Calculated properties

Q: What does r²SCAN give for the Sr-Ca-Au compound SrCa2Au3 [P4/mmm, tetragonal]?
A: The density of states within about 0.2 eV of the Fermi level is 0.649 states/eV per atom, the Drude plasma energy (mean over directions) is 5.902 eV, the Drude plasma energy (in the basal plane) is 6.147 eV, the Drude plasma energy (along c) is 5.377 eV, the resistivity times mean free path, ρλ (mean over directions) is 10.70 10⁻¹⁶ Ω m² and the resistivity times mean free path, ρλ (in the basal plane) is 10.07 10⁻¹⁶ Ω m².

Task: estimate the WC result for LaPtAs [I41md].
Answer: density of states within about 0.2 eV of the Fermi level 0.494 states/eV per atom

Task: estimate the r²SCAN result for magnesium gold nitride (Mg3AuN) [Pm-3m, cubic].
Answer: density of states within about 0.2 eV of the Fermi level 0.259 states/eV per atom, Drude plasma energy (mean over directions) 5.128 eV and resistivity times mean free path, ρλ (mean over directions) 15.34 10⁻¹⁶ Ω m²

Q: What does BEEF-vdW give for Ba2Ir [P63mc]?
A: The density of states within about 0.2 eV of the Fermi level is 0.712 states/eV per atom.

Q: What does mBEEF give for Ta2Nb3W [R-3m]?
A: The density of states within about 0.2 eV of the Fermi level is 0.439 states/eV per atom.

Q: What does WC give for the Ca-Ag compound CaAg5 [P6/mmm, hexagonal]?
A: The density of states within about 0.2 eV of the Fermi level is 0.393 states/eV per atom.

Task: estimate the GGA-PBEsol result for iron arsenide (Fe5As) [Cmmm, orthorhombic].
Answer: density of states within about 0.2 eV of the Fermi level 0.863 states/eV per atom, spin polarisation near the Fermi level 10.83 %, shear modulus (Hill average) 81.12 GPa, Young's modulus (Hill average) 212.8 GPa, largest spin moment on one atom 2.345 μB and Poisson's ratio (Hill average) 0.312

Q: What does r2SCAN-L give for lanthanum zinc silicide (LaZnSi) [P-6m2, hexagonal]?
A: The density of states within about 0.2 eV of the Fermi level is 0.719 states/eV per atom and the mean Fermi velocity is 3.166 10⁵ m/s.

Task: estimate the SCAN+rVV10 result for vanadium molybdenum phosphide (VMoP2) [P-3m1, trigonal].
Answer: density of states within about 0.2 eV of the Fermi level 0.407 states/eV per atom and mean Fermi velocity 4.210 10⁵ m/s

Task: estimate the HSE result for lanthanum tungsten oxide (LaWO4) [Cmmm, orthorhombic] (remark: doubtful: a missing or small moment may come from starting with too little spin, or none).
Answer: density of states within about 0.2 eV of the Fermi level 0.346 states/eV per atom

Q: What does rVV10 give for hafnium(IV) telluride [P6_3mc, hexagonal] (-1% equibiaxial strain in (0001))?
A: The density of states within about 0.2 eV of the Fermi level is 0.298 states/eV per atom, the energy relative to the unstrained cell is 1.814 meV/atom and the mean in-plane stress, positive in tension is -0.812 GPa.

Task: estimate the HSE result for trigonal BaSi2 [P-3m1] (at 4 GPa) (remark: doubtful).
Answer: density of states within about 0.2 eV of the Fermi level 0.226 states/eV per atom